BaAgBi intermetallic (#59) by r²SCAN+rVV10 => magnetization M 0.00 Bohr magnetons per atom
Cu(111), 400 °C, 100 Pa by RPBE (remark: counted from water less hydrogen) => ΔE_O 1.04 eV
GaP at strain ε = +0.6% (Zn content 1×10¹³ cm⁻³) by effective-mass theory with HSE06 parameters and dopant level (remark: the next with an even envelope) => energy gap to the next level 34.8 meV
Ca2NdMg4Ge4 (C2/m), (001) surface by DFT (r2SCAN) => electron work function 2.32 eV